Simulation summary

GGA-PBEsol gives Hf substituting for W in scheelite-type BaWO4 (I41/a) (1 in 4) a net μ_spin per cell of 2 Bohr magnetons and a largest atomic spin magnetic moment of 0.379 Bohr magnetons.